Computed values

compound; space group; system; functional; remark; migration barrier [eV]; migration volume (positive if pressure raises the barrier) [Å³]; slope of the migration barrier with tensile biaxial strain in the (001) plane [meV/%]; slope of the migration barrier with tensile strain under uniaxial stress along [100] [meV/%]
HfSiO4; I4_1/amd; magnesium hopping between interstitial positions, path: the lowest for long-range travel along one line, charge +2; GGA-PBEsol; not checked against measurements; 0.30; 1.3; -52; -24